First-principles data

1T-NbS₂ by r²SCAN+D4 → density 4.42 g/cm^3, energy above the convex hull of competing phases 44 meV atom⁻¹, total DOS at the Fermi energy 0.65 per eV per atom [expt.: NbS2 (phase not stated): density = 4.4 g/cm³]
rhombohedral Ba₃LiSbO₆ (R-3c) by r²SCAN → density 5.96 g/cm^3, energy above the convex hull of competing phases -61 meV atom⁻¹, cohesive energy (E_coh) 5.00 eV per atom
trigonal Pd₂La₃CsTe₃ (P-3m1) by r²SCAN+rVV10 → density 6.27 g/cm^3, energy above the convex hull of competing phases 54 meV atom⁻¹, cohesive energy (E_coh) 4.74 eV per atom, total DOS at the Fermi energy 0.25 per eV per atom
monoclinic W₂FeBa₃O₁₂ (C2/c) by r²SCAN → density 5.76 g/cm^3, energy above the convex hull of competing phases 17 meV atom⁻¹, cohesive energy (E_coh) 5.91 eV per atom
monoclinic Ge₂Ru₃O₁₀ (P2₁/c) by r²SCAN → density 5.43 g/cm^3, energy above the convex hull of competing phases 222 meV atom⁻¹, cohesive energy (E_coh) 4.89 eV per atom
ZrSiSe (P4/nmm) by r²SCAN → density 5.84 g/cm^3, energy above the convex hull of competing phases -87 meV atom⁻¹, cohesive energy (E_coh) 5.50 eV per atom, total DOS at the Fermi energy 0.08 per eV per atom [expt.: density = 5.98 g/cm³ (tetragonal, X-ray density)]
tetragonal ZrHf₂C₂N (P4/nmm) by GGA-PBEsol → density 11.12 g/cm^3, energy above the convex hull of competing phases 12 meV atom⁻¹, total DOS at the Fermi energy 0.21 per eV per atom
griceite (LiF) by r²SCAN → density 2.71 g/cm^3, energy above the convex hull of competing phases -764 meV atom⁻¹, cohesive energy (E_coh) 4.40 eV per atom [expt.: density = 2.64 g/cm³ (cubic, 298 K), cohesive energy = 202.11 kcal/mol, or 4.3821 eV per atom (single crystal, 0 K)]
orthorhombic LuBa₂H₃O₂ (Cccm) by r²SCAN → density 6.04 g/cm^3, cohesive energy (E_coh) 4.52 eV per atom
Sr3Ti2O7 (P4/mmm) by r²SCAN → density 5.05 g/cm^3, energy above the convex hull of competing phases 0 meV atom⁻¹, cohesive energy (E_coh) 6.27 eV per atom
tetragonal Co₂Ta₃Sb₂ (I4/mmm) by r²SCAN → density 11.20 g/cm^3, energy above the convex hull of competing phases 228 meV atom⁻¹, cohesive energy (E_coh) 5.52 eV per atom, total DOS at the Fermi energy 0.51 per eV per atom
tetragonal SnBeAg₂S₄ (I-4) by r²SCAN → density 4.61 g/cm^3, energy above the convex hull of competing phases 2 meV atom⁻¹, cohesive energy (E_coh) 3.61 eV per atom
hexagonal Hf₁₂TlGe₄C₆Bi (P-6) by r²SCAN → density 12.23 g/cm^3, cohesive energy (E_coh) 6.73 eV per atom, total DOS at the Fermi energy 0.353 per eV per atom
cubic perovskite RbMgF3 (Pm-3m) by r²SCAN → density 4.14 g/cm^3, energy above the convex hull of competing phases -16 meV atom⁻¹, cohesive energy (E_coh) 4.56 eV per atom
type-II clathrate Ge by r²SCAN+rVV10 → density 4.67 g/cm^3, cohesive energy (E_coh) 3.99 eV per atom [expt.: Ge (diamond, Fd-3m): density = 5.35 g/cm³ (293 K), cohesive energy = 3.85 eV per atom (0 K)]
rhombohedral AlCuP₂Se₆ (R3) by r²SCAN+D4 → density 4.49 g/cm^3, energy above the convex hull of competing phases -15 meV atom⁻¹